{"compound": "low-density non-crystalline InGaZnO₄ (mass density 5.24 g/cm³)", "system": "Ga atom (neighbours O at 1.86, 1.88 and 1.88 Å; H at 1.57 Å; nearest metal Zn at 2.96 Å; 1.57 Å from the defect) at an O vacancy holding one H (charge 0; as H on metal; the missing O was bonded to 2 Ga and 2 Zn; nearest metals Ga at 1.7 Å, Zn at 2.5 Å, Ga at 2.9 Å, In at 3.3 Å and Zn at 3.5 Å)", "method": "LAK on r2SCAN geometries", "remark": "not checked against measurements; a learned potential made the glass; the isotropic part lacks core polarization; this form is never the stable one in HSE06", "Ga-69 isotropic HFCC [MHz]": 65.1, "⁶⁹Ga principal HFCC (smallest in magnitude) [MHz]": 61.4, "principal value of A(⁶⁹Ga) with the second-largest magnitude [MHz]": 61.6, "⁶⁹Ga HFC tensor principal value of greatest magnitude [MHz]": 72.3}
{"compound": "CHNH(ads) → CNH(ads) + H(ads) on RhAl(110) with mixed Al/Rh termination", "method": "harmonic transition-state theory on rev-vdW-DF2", "remark": "this method missed its lab check on barriers", "log10 of the forward rate constant in s⁻¹ at 200 °C": 2.2, "log10 of the forward rate constant in s⁻¹ at 300 °C": 4.3, "log10 of the forward rate constant in s⁻¹ at 400 °C": 5.7, "300 °C reverse rate constant per site at unit coverages, log10(k/s⁻¹)": 1.3}
{"compound": "gas-phase dissociative ionization e⁻ + HfCp(OMe)3 → HfCp(OMe)2⁺ + OCH3 + 2 e⁻", "method": "PBE0-D3(BJ)//ωB97X-D3(BJ)", "remark": "not checked against measurements", "0 K thermochemical threshold energy [eV]": 10.29}
{"compound": "F-43m InAs host with germanium incorporated at 3.7% of the arsenic lattice positions (6.6×10²⁰ cm⁻³)", "system": "neutral dopant repeated periodically, cell clamped at the dopant-free r2SCAN+rVV10 lattice, SO coupling ignored", "method": "HSE06 on r2SCAN geometries", "remark": "not checked against measurements", "Fermi energy below the valence band edge for jellium doping of the pure host to the same hole density [eV]": 0.218}
{"compound": "Li4Ba3Sb4", "space_group": "Immm", "system": "r2SCAN structure, axes a < b < c", "method": "r2SCAN + Boltzmann transport with a constant mean free path", "remark": "not checked against measurements; without dispersion, so weakly bound layers or chains may lie too far apart; its Fermi surface is small, so slight doping could change this greatly; it has a gap, or nearly one, in some functional, so may be no metal", "transverse orbital magnetoresistance Δρ/ρ at Bλ = 100 T nm (averaged over three axes) [%]": 3.6, "transverse orbital magnetoresistance Δρ/ρ at Bλ = 1000 T nm (averaged over three axes) [%]": 180, "orbital Δρ/ρ (B ∥ I, three-axis average, Bℓ = 100 T nm) [%]": 0.24, "orbital Δρ/ρ (B ∥ I, three-axis average, Bℓ = 1000 T nm) [%]": 1.8}
{"compound": "Ba₇Al₁₃ intermetallic", "space_group": "P3̄m1", "system": "after r2SCAN structural relaxation", "method": "r2SCAN + spin-orbit coupling", "average Fermi velocity [×10⁵ m/s]": 5.78}
{"compound": "bare TiN(100)", "system": "reaction [C4H7O]* + Ru(tmm)(CO)3 → [C4H7O]Ru(tmm)(CO)2* + CO (Ru(tmm)(CO)3 = tricarbonyl(trimethylenemethane)ruthenium) at a full inhibitor layer of butanal (bound by butanal → C4H7O* + ½ H2; 5.6 per nm²), 1.78 nm² cell", "method": "r2SCAN+rVV10", "remark": "not checked against measurements", "E(adsorbed products) − E(separated reactants) [eV]": 2.06}
{"compound": "amorphous In-Ga-Zn oxide (In:Ga:Zn = 4:2:3)", "system": "O atom (neighbours Ga at 1.82 Å (which has 4 O), Zn at 2.01 Å (5 O), In at 2.03 Å (5 O)), defect-free, quenched sample 4, 1 eV broadening, energy scale calibrated to ZnO's measured peak", "method": "r2SCAN with a full core hole", "remark": "such values missed their lab check; a learned potential made the glass", "O K-edge absorption onset at a cross section of 0.25 Mb [eV]": 531.62, "centre of gravity of the oxygen K-edge X-ray absorption spectrum over 528–548 eV [eV]": 538.64, "photon energy of the 1st of 2 absorption maxima at the oxygen K edge [eV]": 534.8, "position of the 2nd of 2 oxygen K-edge absorption peaks [eV]": 542.6}
{"compound": "hydroxylated anatase TiO2(001), with 4.7 terminal OH per nm²", "system": "surface O atom (bonded to Ti; accepting an H bond from N, accepting 2 H bonds from O; 0.3 Å below the adsorbate-free surface's top heavy atom) beside reacted SiMe3(NMe2) (turned into C5H16NSi (with H from the slab, with no bond to the surface)), coverage 0.78 per nm²", "method": "HSE06 ΔSCF on r2SCAN+rVV10 geometries", "remark": "its lab check passed, but had no case like this; the real surface's full reconstruction is left out; other products may be lower", "O 1s BE (vs. E_vac of the adsorbate-free surface, one-point calibration to experiment) [eV]": 535.33, "O 1s BE shift from the substrate signal [eV]": -0.42}
{"compound": "Si₂H₆/C54-TiSi₂(111) (Si termination, Br precoverage 8.8 nm⁻²)", "system": "cell cross-section 1.36 nm^2", "method": "rev-vdW-DF2", "remark": "this method missed its lab check on clean surfaces; the surface itself rearranges; an adsorbed state may be short-lived; the layer has a lower arrangement that the search missed; may include a further rebuilding of the surface; the layer is metastable; it binds differently on the clean surface", "adsorption energy difference from the bare surface (positive if weaker) [eV]": 0.26}
{"compound": "diamond cubic Si", "space_group": "Fd-3m", "system": "interstitial F, in its lowest form at each charge", "method": "HSE06 hybrid DFT", "hydrostatic strain-induced shift in formation energy for charge state q = -1 at ΔV/V = -1.5%, with EF at the valence band maximum [meV]": 51, "hydrostatic strain-induced shift in formation energy for charge state q = -1 at ΔV/V = +1.5%, with EF at the valence band maximum [meV]": -49, "formation energy shift for q = -1 at EF = EV under -2% in-plane biaxial strain on (001), energetically preferred orientation [meV]": -8, "formation energy shift for q = -1 at EF = EV under +2% in-plane biaxial strain on (001), energetically preferred orientation [meV]": -248, "E_form(ε = -1%) − E_form(ε = 0), uniaxial σ ∥ [110], q = -1, EF = EV, lowest-energy orientation [meV]": -55, "E_form(ε = +1%) − E_form(ε = 0), uniaxial σ ∥ [110], q = -1, EF = EV, lowest-energy orientation [meV]": -60}
{"compound": "Mo(110) (clean surface)", "system": "surface Mo atom (bonded to H and 10 Mo, and to N of the adsorbate; 0.1 Å above the adsorbate-free surface's top heavy atom) beside the adsorbed product of the step NH3 → NH2* + H* (NH3 dissociates at a bond to H), adsorption density 0.89 nm⁻²", "method": "r2SCAN+rVV10", "remark": "the product may have lower forms", "internuclear distance of the molybdenum-hydrogen bond [angstrom]": 2.03, "minimum bond distance r_min(Mo–Mo) [angstrom]": 2.70, "d_max(Mo–Mo) [angstrom]": 3.19, "interatomic distance of the Mo-N bond (substrate to adsorbate) [angstrom]": 2.17}
{"compound": "LiAu3Sn4", "space_group": "P63mc", "system": "r2SCAN structure", "method": "GGA-PBEsol", "a-axis ρ₀λ figure of merit in the constant-mean-free-path approximation [×10⁻¹⁶ Ω m²]": 16.6, "resistivity–mean free path product for transport along c, constant-λ approximation [×10⁻¹⁶ Ω m²]": 32.7, "ρ0λ from the directionally averaged conductivity in the constant-mean-free-path approximation [×10⁻¹⁶ Ω m²]": 19.8}
{"compound": "gas-phase dissociative electron attachment e⁻ + SiH3(OPh) → SiH3 + OPh⁻", "method": "CCSD(T)//ωB97X-D3(BJ)", "remark": "not checked against measurements", "0 K thermochemical threshold energy [eV]": 1.71}
{"compound": "Pt adatom on a free-standing 1H-NbS₂ monolayer containing a single top-layer S vacancy", "system": "activated state for permeation through the membrane", "method": "rev-vdW-DF2", "signed height from the midplane of the layer, positive above [angstrom]": -0.24, "Pt Bader charge [e]": -0.29, "site-projected moment of Pt (Hirshfeld scheme) [μB]": 0.00, "net magnetic moment (spin) [μB]": 0, "distance of closest approach between Pt and S atoms [angstrom]": 2.31, "distance of closest approach between Pt and Nb atoms [angstrom]": 2.68}
{"compound": "monoclinic (P21/c) ZrO2 with Dy on 12.5% of the cation sites and compensating vacancies on 3.12% of the O sites", "system": "stress-free, one quasi-random Zr28Dy4O62 cell", "method": "r2SCAN+rVV10", "remark": "not checked against measurements", "shortest lattice parameter of the pseudocubic cell [angstrom]": 5.179, "intermediate pseudocubic lattice parameter [angstrom]": 5.242, "longest pseudocubic lattice constant [angstrom]": 5.330}
{"compound": "gas-phase ion-pair formation e⁻ + SiH2(OMe2) → SiH2⁻ + Me2O⁺ + e⁻", "method": "ωB97M-V//ωB97X-D3(BJ)", "remark": "not checked against measurements", "0 K thermochemical threshold energy [eV]": 9.59}
{"compound": "fcc Cu Σ11 (113)[11̄0] symmetric tilt GB with C at the boundary", "system": "interstitial solute, areal density 3.14 nm⁻²", "method": "r2SCAN meta-GGA", "shortest carbon-copper distance [angstrom]": 1.97, "QTAIM (Bader) atomic charge of the C solute [e]": -1.02, "normal expansion relative to the clean grain boundary [angstrom]": 0.08}
{"compound": "non-crystalline Ta₂O₅ with 4.7 surface OH groups per square nanometer", "system": "reaction Ru(tmm)(CO)3 → Ru(tmm)(CO)2* + CO (Ru(tmm)(CO)3 = tricarbonyl(trimethylenemethane)ruthenium) at a full inhibitor layer of bis(dimethylamino)dimethylsilane (bound by SiMe2(NMe2)2 + H* → SiC4H12N* + C2H7N; 3.1 per nm²), 1.27 nm² supercell, gas pressure 10 Pa", "method": "transition-state theory on HSE06-D3(BJ)//r2SCAN+rVV10", "remark": "not checked against measurements; from a constrained structure, not a true saddle; one patch of a glass that a learned potential made; the final products' energy is unknown; the slab has a lower form; with estimated vibrations", "base-10 logarithm of the per-site net rate in s⁻¹ at 150 °C, assuming no competing reactions": -50.3, "base-10 logarithm of the per-site net rate in s⁻¹ at 250 °C, assuming no competing reactions": -40.9, "base-10 logarithm of the per-site net rate in s⁻¹ at 350 °C, assuming no competing reactions": -34.4}
{"compound": "amorphous indium zinc oxide with an atomic In:Zn ratio of 1:3", "system": "In atom (bonded to 6 O at 2.14 to 2.31 Å), pristine, quenched model 4", "method": "LAK on r2SCAN geometries", "remark": "such values missed their lab check, which had only other elements; a learned potential made the glass", "C_Q(¹¹⁵In) [MHz]": -144}
{"compound": "amorphous oxide with a metal composition of In:Ga:Zn = 1:1:2", "system": "Zn atom (neighbours O at 1.81, 1.89 and 2.21 Å; H at 1.75 Å; nearest metal Ga at 2.73 Å; 1.75 Å from the defect) at an O vacancy holding two H (charge +2; as one H on metal and a hydroxyl; the missing O was bonded to 1 In and 3 Zn; nearest metals Zn at 2.0 Å, Zn at 2.0 Å, In at 2.1 Å, Zn at 2.4 Å and Zn at 3.6 Å)", "method": "LAK ΔSCF on r2SCAN geometries", "remark": "not checked against measurements; a learned potential made the glass; without the cell's charged background, about 0.2 eV higher per unit of positive charge", "Zn 2p binding energy relative to the average for zinc in the defect-free film [eV]": 0.41}
{"compound": "tetragonal (P42/nmc) HfO2 with Gd on 12.5% of the cation sites and Ta on 12.5% of the cation sites", "system": "stress-free, one quasi-random Hf24Gd4Ta4O64 cell", "method": "r2SCAN+rVV10", "CN_eff(Gd)": 7.8, "mean bond length around Gd [angstrom]": 2.344, "CN_eff(Hf)": 6.7, "mean bond length around Hf [angstrom]": 2.142, "CN_eff(Ta)": 4.9, "mean bond length around Ta [angstrom]": 1.955}
{"compound": "charge-compensated Ba-doped tetragonal Hf₀.₂₅Zr₀.₇₅O₂ (P42/nmc) with Ba on 6.25% of cation sites and vacancies on 3.12% of O sites", "system": "zero stress, one Zr₂₃Hf₇Ba₂O₆₂ special quasirandom structure (SQS)", "method": "GGA-PBEsol", "remark": "not checked against measurements; the tetragonal cell is distorted, and is tetragonal only on average", "one third of the trace of the optical dielectric tensor": 5.38}
{"compound": "interstitial F at the Σ5 (310)[001] symmetric tilt grain boundary in CsCl-type NiAl", "system": "one solute atom per 0.78 nm²", "method": "RPBE", "remark": "not checked against measurements", "free-surface minus interface segregation energy per solute atom (Rice-Wang, negative = embrittling), with the most stable site on either fracture surface [eV]": -2.70}
{"compound": "the aqueous equilibrium [Al(H2O)6]³⁺ + C6H5O7³⁻ ⇌ [Al(C6H5O7)(H2O)3] + 3 H2O", "system": "ligand, in any protonation state: citrate", "method": "r2SCAN-D4/SMD//B3LYP-D4 with no outer waters", "remark": "the same calculation in ωB97M-V/SMD missed its lab check; the method's mean absolute error on like measurements is 8.8 log units", "log K for binding at 25 °C": 35.1}
{"compound": "AlN(10-10), with one NH2 on each top Al and one H on each top N", "system": "reaction N-AlMe(OiPr)* + N → N-AlMe(OCMe2)* + NH (hydrogen abstraction by a radical; following N-H* + AlMe2(OiPr) → N-AlMe(OiPr)* + CH4; the grafted Al is bonded to one N and one NH2 of the surface), 0.93 nm² cell", "method": "rev-vdW-DF2//r2SCAN+rVV10", "remark": "not checked against measurements", "final-state energy with the by-product desorbed, referenced to the isolated reactants [eV]": 0.31, "energy of the adsorbed products relative to the separated reactants, prior to desorption [eV]": 0.03, "gaseous product desorption energy [eV]": 0.28}
{"compound": "gas-phase dissociative ionization e⁻ + Ir(MeCp)(CO) → Ir(CO)⁺ + MeCp + 2 e⁻", "method": "PBE0-D3(BJ)//ωB97X-D3(BJ)", "remark": "not checked against measurements; a ground state's spin is unsure", "0 K thermochemical threshold energy [eV]": 11.77}
{"compound": "gas-phase reaction MoHCl3(NCMe)2 → MoCl2(NCMe)2 + HCl", "system": "NCMe: acetonitrile", "method": "r2SCAN-D4//PBE0-D3(BJ)", "remark": "not checked against measurements; the products need a change of spin", "one-step activation enthalpy at 298 K [kJ mol⁻¹]": 129.6}
{"compound": "oxidative addition reaction W(CO)₅ + SiH₂Cl₂ → WH(SiHCl₂)(CO)₅ in the gas phase", "method": "transition-state theory with Eckart tunneling on r2SCAN-D4//ωB97X-D3(BJ)", "remark": "the same calculation in ωB97M-V missed its lab check on rates; overstated, as the saddle lies below the reactants; may be far slower at low pressure", "log10 of the high-pressure-limit rate constant (cm³ molecule⁻¹ s⁻¹) at 100 °C": -11.9, "log10 of the high-pressure-limit rate constant (cm³ molecule⁻¹ s⁻¹) at 200 °C": -12.5, "log10 of the high-pressure-limit rate constant (cm³ molecule⁻¹ s⁻¹) at 300 °C": -13.0, "log10 of the high-pressure-limit rate constant (cm³ molecule⁻¹ s⁻¹) at 400 °C": -13.2}
{"compound": "amorphous Al2O3 with 7.2 OH per nm²", "system": "reaction [C11H19O2]* + Mo(CO)6 → [C11H19O2]Mo(CO)5* + CO at a full inhibitor layer of 2,2,6,6-tetramethyl-3,5-heptanedione (enol) (bound by Hthd + OH* → C11H19O2* + H2O; 1.8 per nm²), 1.11 nm² cell", "method": "rev-vdW-DF2//r2SCAN+rVV10", "remark": "not checked against measurements; one patch of a glass that a learned potential made; the slab has a lower form", "transition-state level, with the zero of energy at the separated reactants [eV]": 1.59, "ΔE‡ (from the adsorbed state) [eV]": 1.92, "E(adsorbed products) − E(separated reactants) [eV]": 1.01, "ΔEr for non-interacting reactants going to non-interacting products [eV]": 1.19}
{"compound": "reaction SiBr* + H* → HBr* + Si* on Si-terminated hexagonal MoSi2(10-11)", "method": "harmonic transition-state theory on rev-vdW-DF2", "remark": "this method missed its lab check on barriers", "base-10 logarithm of the per-site forward rate constant in s⁻¹ at 200 °C and unit coverages": -5.3, "base-10 logarithm of the per-site forward rate constant in s⁻¹ at 300 °C and unit coverages": -2.0, "base-10 logarithm of the per-site forward rate constant in s⁻¹ at 400 °C and unit coverages": 0.2, "300 °C reverse rate constant per site at unit coverages, log10(k/s⁻¹)": 8.6}
{"compound": "gas-phase reaction ZrCl3(NEt2) → ZrCl2(NEt2) + Cl", "method": "a collision-limit estimate on CCSD(T)//PBE0-D3(BJ)", "remark": "not checked against measurements", "maximum possible log10 k∞ at 200 °C, k∞ in s⁻¹": -36.2, "maximum possible log10 k∞ at 300 °C, k∞ in s⁻¹": -26.8, "maximum possible log10 k∞ at 400 °C, k∞ in s⁻¹": -20.3}